DFT results

Calculations on Ti3Si4C7 (space group No. 160) (-2% isotropic strain within the (10-10) plane) with DFT-r2SCAN yield a strain energy per atom of 12.92 meV per atom and a ⟨σ∥⟩ (tension positive) of -9.220 GPa.
Calculations on Ti2Ni (space group No. 139) (+2.4% isotropic strain within the (001) plane) with EAM (force field) yield a strain energy per atom of 2.161 meV per atom and a ⟨σ∥⟩ (tension positive) of 1.005 GPa.